Computed values

HfF4 (-111) surface, reaction Hf(CH3)3* + F* + Al(CH3)3(g) → Hf(CH3)4* + AlF(CH3)2(g) at a top Hf atom (originally bonded to 6 F), periodic surface cell, 1.78 nm² in area by rev-vdW-DF2//r2SCAN+rVV10 (remark: not checked against measurements) -> reaction energy of ligand uptake 1.00 eV
fluorinated rutile SnO2(110), with 9.3 F per nm², reaction Sn(tfac)* + F* + Htfac(g) → Sn(tfac)2* + HF(g) (tfac = trifluoroacetylacetonate) at a top Sn atom (originally bonded to 5 O and 1 F), 1.29 nm² cell by RPBE//r2SCAN+rVV10 (remark: not checked against measurements; a state may be metastable; sensitive to the slab's thickness) -> reaction energy of ligand uptake 2.44 eV
ZrF4 in the amorphous phase, reaction Zr(OCH3)2* + F* + Si(CH3)3(OCH3)(g) → Zr(OCH3)3* + SiF(CH3)3(g) at a top Zr atom (originally bonded to 6 F), periodic surface cell, 1.39 nm² in area by r2SCAN+rVV10 (remark: not checked against measurements; a state may be metastable; one site of one small amorphous model) -> reaction energy of ligand uptake -0.25 eV
CrF3(01-12) slab at its fivefold-coordinated site, reaction Cr* + F* + SiCl4(g) → CrCl* + SiFCl3(g) at a top Cr atom (originally bonded to 5 F), periodic surface cell, 1.27 nm² in area by HSE06-D3(BJ)//r2SCAN+rVV10 (remark: not checked against measurements; a state may be metastable) -> reaction energy of ligand uptake -0.61 eV
α-AlF3(01-12) at its sixfold site, reaction Al* + THF(g) → Al(THF)* at a top Al atom (originally bonded to 6 F), 1.92 nm² cell by ωB97M-V//r2SCAN+rVV10 (remark: not checked against measurements; a state may be metastable) -> reaction energy of ligand uptake -1.85 eV